{"compound": "BiAs2Te3", "space_group": "P-3m1, no. 164", "system": "+1.2% shear strain between [1-100] and [0001]", "method": "HSE06+D3(BJ)", "theoretical band gap [eV]": 0.0}
{"compound": "Ir2GeB2", "space_group": "I4/mmm", "method": "SCAN", "D(E) averaged from about 0.2 eV below to about 0.2 eV above EF [states/eV per atom]": 0.343}